Calculated properties

At the r2SCAN+rVV10 level, CoCp(CO)2 adsorbed on hydroxylated monoclinic HfO2(-111), with 2.3 terminal OH, 2.3 bridging OH and 2.3 H2O per nm² (coverage 0.76 per nm², intact) shows a d_min(O_ads-Hf_surf) of 2.54 Å, a largest change in Co-C bond length on adsorption of 0.041 Å, a largest C-C bond length change upon adsorption of 0.038 Å and a largest change in C-O bond length on adsorption of 0.013 Å.